compound & space group & theory & result \\
\hline
Mn$_5$V$_4$Ta & P4/mmm & DFT (r2SCAN) & largest spin magnetic moment in an atom-centered sphere 2.76 μ_B \\
Ag$_2$GeSbS$_4$ & Pmn2$_1$ & DFT (r2SCAN) & Ag 4d electron count per atom (filled states) 9.8; occupied Ag 4d band center relative to the Fermi level -4.25 eV; Ge 4s electron count per atom (filled states) 1.2; occupied Ge 4s band center relative to the Fermi level -11.35 eV; Ge 4p electron count per atom (filled states) 2.2; Sb 5s electron count per atom (filled states) 1.9 \\
ZnCuAgGeTe$_4$ & I$\bar{4}$ & r2SCAN+rVV10 & NN Cu–Te separation 2.54 Å; NN Ge–Te separation 2.64 Å; NN Zn–Te separation 2.67 Å; NN Ag–Te separation 2.72 Å \\
ZnSn4 & I4/mmm & DFT (r2SCAN) & average volume of zinc atoms by Bader partitioning 16.8 Å3; average volume of tin atoms by Bader partitioning 28.9 Å3 \\
Sn$_3$Zn$_2$Ca$_2$ & Cmcm & DFT (r2SCAN) & L* (CIELAB colour) 81; CIE a* 0.00; yellowness (b*) 1; C* value in CIELAB color space 1 \\
ScY$_3$ & Pmm2 & DFT (r2SCAN) & width of the hyperbolic frequency range 0.00 eV; mean ε2 over 800–2500 nm (interband only, no Drude term) 26 \\
C$_4$H$_{14}$Cl$_2$N$_2$ & P2$_1$/c & r2SCAN+rVV10 & Cl quadrupolar coupling constant C$_Q$ (absolute value) 3.37 MHz; highest nuclear quadrupole resonance frequency of chlorine 1.82 MHz \\
CsAm(SO4)2 & P-3 & DFT (r2SCAN) & energy separation to the next valence band of the same spin 0.00 eV \\